a-InGaZnO4 at a low density of 5.53 g/cm³, Ga atom (bonded to 4 O; 3.25 Å from the defect) at interstitial H (charge -1; as H on metal; nearest metals In at 1.8 Å, In at 2.3 Å, Ga at 3.2 Å, Zn at 3.5 Å and Ga at 3.5 Å); r²SCAN (remark: such values missed their lab check; a learned potential made the glass; usually not the lowest form at this charge); ⁷¹Ga quadrupole coupling constant (C_Q): -12.3 MHz; asymmetry ηQ of the quadrupole coupling tensor: 0.52